Computed values

Compound, Symmetry, Functional, Modulus of rigidity [GPa], Young's modulus [GPa], ν, ρ_calc [g/cm^3], Bulk modulus B [GPa], AU
C14H11Br2N, "P21, #4", r2SCAN+rVV10, 4.3, 11.5, 0.34, 1.98, 11.1, 1.9
LuSn2, Cmcm, r²SCAN, 39.9, 99.7, 0.25, 9.13, 65.0, 0.51
Gd4Zr3O12, "P-1, #2", r²SCAN, 73.7, 193, 0.31, 7.06, 164, 0.26
Ca2AgRh3O8, "R3m, #160", r²SCAN, 36.1, 99.6, 0.38, 5.74, 140, 1.3
Sr2InIrO6, "C2/m, #12", r²SCAN, 53.9, 145, 0.35, 7.31, 157, 0.65
Hf4TiC5, I4/m, r²SCAN, 190, 453, 0.19, 11.3, 246, 0.01
BiRu2O6, "P-31m, #162", r²SCAN, 63.3, 166, 0.31, 7.31, 140, 0.59
Sr2IrPt3Ge4, P-4m2, r²SCAN, 45.2, 120, 0.33, 10.7, 117, 0.51
GaPSe4, "C2/c, #15", r2SCAN+rVV10, 7.6, 19.5, 0.29, 4.14, 12.3, 7.5
Y3GaC, "Pm-3m, #221", r²SCAN, 71.2, 167, 0.17, 5.06, 84.1, 0.07
AgFeF4, Cmcm, r2SCAN+U, 23.2, 62.4, 0.34, 4.83, 58.6, 4.0
BaRhBN, "P4/nmm, #129", r²SCAN, 38.3, 102, 0.33, 6.92, 101, 1.5
CaMnTi2O6, "P42mc, #105", r2SCAN+U, 104, 262, 0.27, 4.41, 184, 0.09
LaRhAl3, "I4mm, #107", r²SCAN, 38.0, 100, 0.32, 5.32, 91.1, 0.14
Ca3LaIn2, "Pmc21, #26", r²SCAN, 17.2, 43.6, 0.27, 4.13, 29.9, 1.1
Ag3MnPd3O8, C2/m, r²SCAN, 24.8, 68.1, 0.37, 6.73, 66.5, 11